WSi2 (I4/mmm), dissolved Ni, rich limits set by the pure elements or spontaneous vacancies, ignoring other compounds; r2SCAN meta-GGA (remark: not checked against measurements; may not be converged with the cell's size; this route is in doubt); equilibrium interstitial diffusion activation energy Q in the W-rich limit, measured from its lowest-energy site: 5.00 eV; equilibrium interstitial diffusion activation energy Q in the Si-rich limit, measured from its lowest-energy site: 4.71 eV